Simulation summary

Cr8N [P42/mnm] (on the lattice of V8N) was studied in HISS, where its density of states within about 0.4 eV of the Fermi level equals 0.526 states/eV per atom.
Within DFT-PBEsol, monoclinic ordered Hf2.5Ti0.5Rh4In [No. 10] (+1.2% biaxial strain parallel to (100)) is found to have a density of states within about 0.4 eV of the Fermi level of 0.711 states/eV per atom, an energy relative to the unstrained cell of 3.734 meV/atom and a mean in-plane stress, positive in tension of 3.005 GPa.